First-principles data

With PBEsol+DMFT, we obtain for Vac(O)⁰ in C2CdCoO6 (R-3, #148) (40-atom cell) a max. long-lived d moment (PM state) of 2.914 μ_B and a highest instantaneous on-site magnetic moment of the d electrons of 2.932 μ_B.

With r2SCAN, we obtain for the (110) surface of TiTaWAl (P4mm) (4.6 Å film) a DOS near EF (about ±0.2 eV) of 1.073 states/eV per atom.

With PBEsol, we obtain for the (100) surface of MoRh2Co (I4/mmm) (7.5 Å film) a net magnetization of 0.2 μ_B/atom.

Calculations on Vac(Pd)⁰ (next to 2 Au and 10 Pd) in AuPd8 (I4/mmm, #139) (27-atom cell) with r2SCAN yield a DOS near EF (about ±0.4 eV) of 1.571 states/eV per atom.

Calculations on the (100) surface of CdHg4Se3Te2 (Imm2) (4.5 Å film) with HSE06 yield a VBM depth below vacuum of 5.7 eV.

Calculations on Co3MoSi5 (P3m1, #156) with MACE-MPA-0 (machine-learned potential) yield a Hill-averaged shear modulus GH of 67.59 GPa, a Hill Young's modulus EH of 180.5 GPa, an elastic modulus C11 of 278.3 GPa, an elastic modulus C12 of 130.2 GPa, an elastic modulus C13 of 133.7 GPa and an elastic modulus C33 of 292.1 GPa.

With r2SCAN, we obtain for Al(Ga) (8-fold site) in AgAu4Ca2Ga3 (P-4m2, #115) (16.7% Al) a DOS near EF (about ±0.4 eV) of 0.401 states/eV per atom.

Calculations on Vac(S)⁰ (next to 1 Hg and 3 Zn) in CdHg2S4Zn (R3m, #160) (32-atom cell, from the pure elements) with PBEsol+D3(BJ) (remark: doubtful: it includes the strain energy of another functional's geometry) yield a formation enthalpy of 3.3 eV.